First-principles data

[r2SCAN meta-GGA] AsCdP in Pna2_1, (100) surface: ionization potential = 4.8 eV
[r2SCAN0] O24Sr8WZr7 in P-1: density = 5.84 g/cm³, energy above competing phases = 23 meV/atom
[HSE06 hybrid DFT] O48RuSc23Y8 in P2: computed band gap = 2.8 eV
[r2SCAN+rVV10] spinel MgSc2Se4 in Fd-3m, (100) surface: surface energy = 0.7 J/m²